Si–O bond cleavage in Si(OSiH₃)₂(OCH₃)-OSiH₃ (a cluster model of SiO₂) by HF₂⁻ in aqueous solution, 3 additional explicit water molecules, 1 M etchant, associative mechanism
functional: PBE0-D3(BJ)/SMD//B3LYP-D4
remark: this method missed its lab check; the change with temperature is unreliable
log10 of the Eyring rate per bond in s⁻¹ (80 °C, 1 mol/L of etchant): 0.9

amorphous InGaO_x (In/Ga = 1/1), O atom (bonded to 1 In and 2 Ga; 3.20 Å from the defect) at an O vacancy (charge 0; the missing O was bonded to 1 In and 2 Ga; nearest metals Ga at 1.6 Å, In at 2.2 Å, Ga at 3.1 Å, Ga at 3.7 Å and In at 3.8 Å)
functional: HSE06 on r²SCAN geometries
remark: such values missed their lab check; a learned potential made the glass
quadrupole coupling C_Q of ¹⁷O: -5.62 MHz

bare Si(100) p(2×2) surface with tilted dimers, Cl atom (in CH3Cl2Si; bonded to Si; one of 2 alike) of reacted SiMeCl3 (split into CH3Cl2Si (on Si) and Cl (on Si)), surface coverage 0.85 nm⁻²
functional: HSE06 ΔSCF on r²SCAN+rVV10 geometries
remark: not checked against measurements; other products may be lower
core-level Cl 2p3/2 binding-energy shift (relative to Cl bonded to Si in gaseous SiMeCl3): -1.60 eV

cubic WN (Pm-3m), Co interstitial migration
functional: RPBE on r²SCAN geometries
magnetic moment of Co (at the transition state): 0.44 μB

β-Si₃N₄, Sb at the N position, N site with Si coordination number 3 and average bond distance 1.74 Å, supercell moment 0 μB for charge +4, 1 μB for charge +3
functional: r²SCAN
remark: it has rearranged away from the named sites; an unsure charge correction; one charge would lose its carrier to a band; such energies were too low in their lab check
vertical emission energy if radiative (electron capture at charge +4): 4.70 eV
vertical photoionization energy (hole release from charge +4): 0.29 eV

ZnCl⁺ formation from gas-phase ZnClI (e⁻ + ZnClI → ZnCl⁺ + I + 2e⁻)
functional: PBE0-D3(BJ)//ωB97X-D3(BJ)
remark: not checked against measurements
thermochemical threshold energy at 0 K: 12.21 eV

Si–O bond cleavage in Si(OH)₂F-OSi(OH)₃ (a cluster model of SiO₂) by OH⁻ in aqueous solution, no further explicit waters, etchant at 1 mol/L, associative path
functional: ωB97M-V/SMD//B3LYP-D4
remark: this method missed its lab check; with so few waters the separated reactants lie too high, so the etchant seems too reactive
gas-phase electronic part of the Gibbs energy barrier at 25 °C: 43.1 kJ/mol
continuum solvation part of the Gibbs energy barrier at 25 °C: 1.3 kJ/mol
zero-point part of the Gibbs energy barrier at 25 °C: -4.6 kJ/mol
thermal enthalpy part of the Gibbs energy barrier at 25 °C: -0.1 kJ/mol
entropic (-TΔS) part of the Gibbs energy barrier at 25 °C: -1.2 kJ/mol

SiO₂ (amorphous, OH surface density 4.1/nm²), etch step (*O)3SiF + H2O(g) + H2O(g) → (*O)2SiF(OH) + *OH + H2O(g) (H2O breaking the Si-O back bond, with a second H2O as the proton's relay), cleavage of the 1.61 Å bond of the Si initially coordinated by F at 1.58 Å and O at 1.60, 1.61 and 1.63 Å, cell area 1.45 nm²
functional: transition-state theory on RPBE//r²SCAN+rVV10
remark: r2SCAN+rVV10 missed its lab check on barriers; a higher saddle may lie on the way; one patch of a glass that a learned potential made; one site of one small amorphous model; other bonds change too; the reference surface relaxed to a lower form; the surface is metastable, as it has a lower form
log10 of the rate constant of crossing the barrier in s⁻¹ (from the adsorbed state, 25 °C): -4.3
log10 of the rate constant of crossing the barrier in s⁻¹ (from the adsorbed state, 250 °C): 1.6
log10 of the rate constant of crossing the barrier in s⁻¹ (from the adsorbed state, 600 °C): 4.6

AlN(0001) surface with 3/4 ML NH₂ and 1/4 ML NH₃ atop Al, after substitution of F for 6.0 NH₂ per nm², 1.00 nm² surface cell
functional: r²SCAN+rVV10
remark: the polar slab has an unscreened field
number of broken back bonds in the cell: 0.0

hexagonal La₂O₃ (P-3m1), Ni at an interstitial site
functional: HSE
distance from the Ni atom to its nearest neighbour, O (charge +4): 1.95 Å
distance from the Ni atom to its nearest neighbour, O (charge +3): 1.77 Å
distance from the Ni atom to its nearest neighbour, O (charge +2): 2.20 Å
distance from the Ni atom to its nearest neighbour, O (charge +1): 1.92 Å
distance from the Ni atom to its nearest neighbour, O (charge 0): 1.77 Å
distance from the Ni atom to its nearest neighbour, O (charge -2): 2.19 Å

electron-induced dipolar dissociation of gaseous InH(OH) into H⁻ and In(OH)⁺
functional: PBE0-D3(BJ)//ωB97X-D3(BJ)
remark: not checked against measurements
thermochemical threshold energy at 0 K: 9.27 eV

amorphous 1:3:2 indium-gallium-zinc oxide, Ga atom (bonded to 5 O; 2.63 Å from the defect) at interstitial H (charge +1; as a hydroxyl; nearest metals Zn at 2.4 Å, Zn at 2.5 Å, In at 2.6 Å, Ga at 2.6 Å and In at 2.7 Å)
functional: LAK on r²SCAN geometries
remark: such values missed their lab check; a learned potential made the glass
quadrupole coupling C_Q of ⁷¹Ga: -8.6 MHz